DFT results

compound  symmetry  method  calculated band gap [eV]
N2S3O·H2O  P1  r2SCAN+D4  1.8
CsSrI3  Cmcm  rev-vdW-DF2  3.7
La3Cu3Sb4  I-43d  HSE06  0.5
Cs3TlIn2  C2/m  PBE  0.3
PbTcO3  Fd-3m  r2SCAN  0.0
Pt6S5Br2  Imm2  HSE06+D3  0.0
UCI  C2/m  HSE06  0.2
BaSr2IrO5  Immm  r2SCAN  0.0
beta-HfNBr  -  HSE06  2.8
YMgGa  P4/nmm  PBE  0.0
La2Br2Cl  C2/m  HSE06  0.7
Ta2ReSeS5  Cm  r2SCAN+rVV10  0.0
Zr3Cu4Si6  I4/mmm  PBE  0.0
K2Pt  P63/mmc  HSE06  1.7
LaLuSeS2  Cmc21  r2SCAN+rVV10  0.9
Li5Cu3S4  Pm  r2SCANh  2.5